Calculated properties

v2-sregTM predicts that TaFePt2 in I4/mmm has a D(E) averaged from about 0.2 eV below to about 0.2 eV above E_F of 0.560 states/eV per atom, an average band velocity magnitude at E_F of 3.928 10⁵ m/s, a spin polarization near E_F of -44.22 % and a highest spin moment of any atom of 2.337 μB.

r2SCAN gives the (111) face of Co8N in Fm-3m (film 8.2 angstroms in thickness) a D(E) averaged from about 0.2 eV below to about 0.2 eV above E_F of 0.749 states/eV per atom, a spin polarization near E_F of -60.89 % and a highest spin moment of any atom of 2.073 μB.

vdW-DF2 predicts that Ti3Ni3GeSi2 in P-62m has a D(E) averaged from about 0.2 eV below to about 0.2 eV above E_F of 0.646 states/eV per atom.

PBEsol gives Y2Rh2In in Immm a D(E) averaged from about 0.2 eV below to about 0.2 eV above E_F of 0.613 states/eV per atom, a Voigt–Reuss–Hill shear modulus of 35.29 GPa, a Young's modulus E in the Hill approximation of 95.81 GPa, a Hill-averaged Poisson ratio of 0.358, a longitudinal sound velocity v_l (polycrystalline) of 4.460 km/s and a polycrystalline shear wave velocity of 2.100 km/s.

HSE06 gives the (11-20) surface of NiNbP2 in P63/mmc (8.4 Å film) a D(E) averaged from about 0.2 eV below to about 0.2 eV above E_F of 0.281 states/eV per atom.

r2SCAN predicts that the (100) face of Mo2PtPd6 in C2/m (film 11.0 angstroms in thickness) has a D(E) averaged from about 0.2 eV below to about 0.2 eV above E_F of 0.821 states/eV per atom.

r2SCAN+SOC predicts that the (001) face of La3GeS2 in Immm (film 18.8 angstroms in thickness) has a D(E) averaged from about 0.2 eV below to about 0.2 eV above E_F of 0.352 states/eV per atom.

HSE06 predicts that the (100) surface of ZrCu2Si2 in I4/mmm (9.3 Å film) has a D(E) averaged from about 0.2 eV below to about 0.2 eV above E_F of 0.384 states/eV per atom.